r2SCAN+rVV10//rev-vdW-DF2 gives CH$_{2}$CHCCH$_{2}$ on the (10-15) surface of ruthenium (remark: the same calculation in rev-vdW-DF2 missed its lab check) a formation energy referenced to gas-phase CH$_{4}$ and H$_{2}$ of 2.74 eV.

optB88-vdW//rev-vdW-DF2 predicts that NH$_{2}$NH adsorbed on ethylbenzene-precovered Mo(110) (1.1 PhEt/nm²) (1.75 nm² cell, PhEt: ethylbenzene) (remark: the same calculation in rev-vdW-DF2 missed its lab check on clean surfaces) has a formation energy referenced to gas-phase NH$_{3}$ and H$_{2}$ of -0.26 eV.

DD-PBE0 predicts that low-density a-InGaZnO$_{4}$ (5.24 g/cm³) with interstitial F (fluoride site at q = -1, F–Zn bond lengths 2.00 and 2.03 Å, Fermi level at the CBM, referenced to ½F$_{2}$) (remark: a learned potential made the glass; not checked against measurements; one site in one model) has an energy required to form the defect in charge state -1 of -3.93 eV.